Simulation summary

Within DD-RSH-CAM, Rb₂NbSeBr₃Cl₂ [Fmm2, #42] is found to have a computed band gap of 3.49 eV.
CsK₂BiF₆ [R3, #146] was studied in r2SCAN+D3(BJ)-ATM, where its energy of formation equals -2.86 eV/atom.
In2Ga2AlP5 [I-4m2] was studied in PET-OMAD-S (machine-learned potential), where its volume equals 22.2 Å³/atom.
Within DFT (PBEsol), ZrTiMo₂N₂ [Pm, #6] is found to have a phonon-limited resistivity at 300 K of 31.6 μΩ cm.
zinc-blende BeO (at 2 GPa) was studied in r2SCAN meta-GGA, where its mean lattice thermal conductivity at 300 K equals 439.3 W/(m K) and its mean lattice thermal conductivity at 300 K with a single isotope of each element equals 451.8 W/(m K). In the lab, BeO (P63mc) at ambient pressure shows a thermal conductivity of 250 W/(m K) (substrate).
Na₂CdSnSe₃S [P1, #1] was studied in MACE-MPA-0 (machine-learned potential), where its transverse speed of sound in a polycrystal equals 1.452 km/s and its elastic Debye temperature equals 155.8 K.
Within r2SCAN meta-GGA, Li₂SrTe₂ [P3̄m1, #164] is found to have a hole mass (harmonic mean over directions) of 0.458 m_e.
Within PET-OMAD-S+D3(BJ) (machine-learned potential), Hf2TiS5Se [Cm] (+3% uniaxial strain along [100]) (remark: without LO-TO splitting) is found to have a top optical phonon of 339 cm-1.
Within DFT (PBEsol), Sn₃GeSi₂ [P1̄, #2] (remark: doubtful: it relaxed to a cell whose proportions differ from the given one's by over 8%) is found to have a volume of 27.2 Å³/atom.
Within r2SCAN meta-GGA, TaV₅C₃ [R3, #146] is found to have a resistivity from phonons at 300 K (in the basal plane) of 27.78 μΩ cm, a resistivity from phonons at 300 K (along c) of 22.96 μΩ cm, an electron-phonon coupling constant λ of 0.175 and an electrons' mean free path at 300 K of 10.56 nm.
Within MS1, SrTiPd₂Al [I4̄m2, #119] (on the lattice of SrScPd2Al) is found to have a computed band gap of 0.00 eV.
TiTaNb₆ [Amm2, #38] was studied in DFT (PBEsol), where its phonon-limited resistivity at 300 K equals 39.2 μΩ cm.